Compound; Space group; Case; Theory; Result
AlAs; F-43m; B on Al's site at the Al core of the perfect 60° dislocation, Burgers vector 1/2⟨110⟩, line along ⟨110⟩, glide plane (111), core structure: glide set, with a 5/7 ring and a single period, one defect per 16.1 Å of line; r2SCAN; "distance from B to its nearest atom (in the bulk, charge 0) 2.17 Å; Löwdin charge of B (in the bulk, charge 0) -0.33 e; relaxation volume (in the bulk, charge 0) -20.9 Å³"
Si; Fd-3m; interstitial B at the Frank partial of vacancy type, Burgers vector 1/3⟨111⟩, line along ⟨110⟩, fault plane (111), core structure: 5/7 ring, with every atom fourfold, one defect per 15.4 Å of line; r2SCAN; "distance from B to its nearest atom (in the bulk, charge +1) 2.02 Å; Löwdin charge of B (in the bulk, charge +1) -0.68 e"